DFT results

When CsCl-type MgAu (ε$_{biax}$ = -1.5% in the (111) plane) is calculated with EAM (force field), the lowest optical-branch frequency at the BZ center (negative for an imaginary mode) is 247.8 cm⁻¹.